Q: What does rev-vdW-DF2//r2SCAN+rVV10 give for GaCl3 adsorbed on a-HfO₂ (6.7 OH/nm²) (surface cell area 1.19 nm²) (remark: not checked against measurements; includes a surface proton's move; one patch of a glass that a learned potential made)?
A: The molecular ΔE_ads (negative for binding) is -2.05 eV.

Task: estimate the r2SCAN+rVV10 result for H2 adsorbed on β-Si3N4(0001) with 6.0 OH and 6.0 NH per nm², carrying the product of O-H* + Mo(NMe2)4 → O-Mo(NMe2)3* + HNMe2 (surface cell area 1.50 nm²) (remark: not checked against measurements; a bond of the adsorbed molecule is much longer than in the gas; the precursor's own reaction is doubtful; the slab has a lower form).
Answer: molecular ΔE_ads (negative for binding) -0.06 eV

Q: What does rev-vdW-DF2//r2SCAN+rVV10 give for the reaction Ru(tmm)(CO)3 → Ru(tmm)(CO)2* + CO (Ru(tmm)(CO)3 = tricarbonyl(trimethylenemethane)ruthenium) at a full inhibitor layer of butanethiol (bound by BuSH + OH* → C4H9S* + H2O; 4.1 per nm²), less one molecule per cell, on amorphous MoO3 with 4.1 OH per nm² (a model of molybdenum's native oxide) (1.46 nm² cell) (remark: not checked against measurements; from a constrained structure, not a true saddle; one patch of a glass that a learned potential made)?
A: The transition-state energy relative to the separated reactants is 1.58 eV, the transition-state energy relative to the adsorbed state is 2.28 eV and the ΔE_TS = E_TS(with inhibitor) − E_TS(without inhibitor), best site on each surface is 0.72 eV.

Q: What does transition-state theory on rev-vdW-DF2//r2SCAN+rVV10 give for MoCl5 adsorbed on a full inhibitor layer of isopropanol (bound by iPrOH → C3H7O* + ½ H2; 5.0 per nm²) on bare TiN(100) (1.78 nm² cell, gas at 10 Pa) (remark: not checked against measurements; each molecule is taken to wait as the bound ion; the adsorbed precursor is ionized, so this holds only at about one per cell; with estimated vibrations)?
A: The log₁₀ of the equilibrium fractional surface coverage of the undissociated molecule at 400 °C, reactions excluded is -1.3.

Task: estimate the r2SCAN+rVV10 result for Si2Cl6 adsorbed on a full inhibitor layer of butanethiol (bound by BuSH → C4H9S* + ½ H2; 6.1 per nm²) on bare (110) face of tungsten (surface cell area 1.48 nm²) (remark: not checked against measurements).
Answer: molecular ΔE_ads (negative for binding) -0.33 eV

Q: What does transition-state theory on ωB97M-V//r2SCAN+rVV10 give for the reaction O-H* + Hf(MeCp)2Me(OMe) → O-Hf(MeCp)2Me* + MeOH (Hf(MeCp)2Me(OMe) = methoxo(methyl)bis(methylcyclopentadienyl)hafnium) on a-InGaZnO₄ (6.9 OH/nm²) (1.16 nm² supercell, gas pressure 10 Pa) (remark: r2SCAN+rVV10 missed its lab check on sticking probabilities; one patch of a glass that a learned potential made; the slab has a lower form; with estimated vibrations)?
A: The Arrhenius activation energy of the surface reaction starting from the adsorbed state at 250 °C is 0.52 eV, the log10(k/s⁻¹) from the adsorbed state at 250 °C is 8.7, the log10 of the reverse rate constant in s⁻¹ at 250 °C is 4.0 and the log10 of the reaction probability per impingement at T = 250 °C is 0.0.

Task: estimate the transition-state theory on rev-vdW-DF2//r2SCAN+rVV10 result for the reaction O-[C3H9Si]* + TiBr4 → O-TiBr3* + [C3H9Si]Br at a full inhibitor layer of (dimethylamino)trimethylsilane (bound by SiMe3(NMe2) + H* → SiC3H9* + C2H7N; 2.8 per nm²) on a-SiO₂ (4.1 OH/nm²) (1.45 nm² supercell, gas pressure 10 Pa) (remark: not checked against measurements; one patch of a glass that a learned potential made; the slab has a lower form; with estimated vibrations).
Answer: Arrhenius activation energy of the surface reaction starting from the adsorbed state at 400 °C 1.99 eV, log10(k/s⁻¹) from the adsorbed state at 400 °C -2.8, log10 of the reverse rate constant in s⁻¹ at 400 °C 2.9 and log10 of the reaction probability per impingement at T = 400 °C -17.6

Q: What does transition-state theory on r2SCAN+rVV10 give for tricarbonyl(trimethylenemethane)ruthenium adsorbed on hydroxylated rutile SnO2(110), with 4.7 terminal OH and 4.7 bridging OH per nm² (1.29 nm² cell, gas at 10 Pa) (remark: not checked against measurements; sensitive to the slab's thickness)?
A: The log₁₀ of the equilibrium fractional surface coverage of the undissociated molecule at 250 °C, reactions excluded is -8.4.

Task: estimate the transition-state theory on rev-vdW-DF2//r2SCAN+rVV10 result for dicobalt hexacarbonyl tert-butylacetylene adsorbed on a full inhibitor layer of (dimethylamino)trimethylsilane (bound by SiMe3(NMe2) → SiC5H14N* + ½ H2; 1.9 per nm²), less one molecule per cell, on bare Ru(0001) (1.57 nm² cell) (remark: not checked against measurements; with estimated vibrations).
Answer: Arrhenius activation energy of molecular desorption at 250 °C 6.84 eV, log10[k_des,mol (s⁻¹)] at 150 °C -58.8, log10[k_des,mol (s⁻¹)] at 250 °C -43.2 and log10[k_des,mol (s⁻¹)] at 350 °C -32.7

Task: estimate the transition-state theory on optB88-vdW//r2SCAN+rVV10 result for triethylaluminium adsorbed on a full inhibitor layer of aniline (bound by aniline → C6H6N* + ½ H2; 5.4 per nm²), less one molecule per cell, on bare (111) face of copper (surface cell area 1.48 nm²) (remark: not checked against measurements; with estimated vibrations).
Answer: Arrhenius activation energy of molecular desorption at 250 °C 0.78 eV, log10[k_des,mol (s⁻¹)] at 150 °C 8.2, log10[k_des,mol (s⁻¹)] at 250 °C 10.0 and log10[k_des,mol (s⁻¹)] at 350 °C 11.2

Q: What does transition-state theory on optB88-vdW//r2SCAN+rVV10 give for the reaction Hf(NMe2)4 → Hf(NMe2)3* + NMe2* (Hf(NMe2)4 = tetrakis(dimethylamido)hafnium) at a full inhibitor layer of pyridine (bound by pyridine → C5H4N* + ½ H2; 4.2 per nm²) on bare (111) face of platinum (1.67 nm² supercell, gas pressure 10 Pa) (remark: not checked against measurements; from a constrained structure, not a true saddle; with estimated vibrations)?
A: The log10(k/s⁻¹) from the adsorbed state at 250 °C is -25.3.

Q: What does r2SCAN+rVV10 give for the reaction O-H* + RuCpEt(CO)2 → O-RuEt(CO)2* + CpH (RuCpEt(CO)2 = dicarbonyl(cyclopentadienyl)(ethyl)ruthenium) on OH-terminated wz-CoO(0001), 5.7 bridge-bonded OH per nm², a model for cobalt's native oxide (surface cell area 1.40 nm²) (remark: not checked against measurements)?
A: The energy of the adsorbed products relative to the separated reactants is -0.24 eV, the reaction energy from the separated reactants to the separated products is 0.14 eV and the product desorption energy is 0.38 eV.

Q: What does transition-state theory on r2SCAN+rVV10 give for the reaction [C4H12O3Si]* + Mo(CO)6 → [C4H12O3Si]Mo(CO)5* + CO at a full inhibitor layer of butyltrihydroxysilane (bound by Si(nBu)(OH)3 → SiC4H11O3* + ½ H2; 5.2 per nm²), less one molecule per cell, on bare (110) face of molybdenum (1.54 nm² supercell, gas pressure 10 Pa) (remark: not checked against measurements; from a constrained structure, not a true saddle; the reference layer relaxed to a lower form; with estimated vibrations)?
A: The log10(A / s⁻¹) for the reaction from the adsorbed state at 250 °C is 9.0 and the log10(k/s⁻¹) from the adsorbed state at 250 °C is -36.7.

Q: What does r2SCAN+rVV10 give for the reaction O-H* + Ti(NMe2)4 → O-Ti(NMe2)3* + HNMe2 (Ti(NMe2)4 = tetrakis(dimethylamido)titanium) on model Ru native oxide: disordered RuO₂ overlayer on Ru(0001), 3.8 OH per nm² (surface cell area 1.57 nm²) (remark: this method missed its lab check on barriers; a structure isn't fully relaxed; includes a change of the surface's moments; includes a rearrangement of the surface; one patch of a glass that a learned potential made)?
A: The transition-state energy relative to the adsorbed state is 0.49 eV.